r2SCAN meta-GGA predicts that a (0001) slab of delta-Pd2Al3 (film thickness 5.2 Å) has a work function φ of 4.61 eV.

GGA-PBEsol gives a (11-20) slab of rhombohedral TaSiC2 (R3m) (film thickness 6.4 Å) an ionisation energy of 4.30 eV.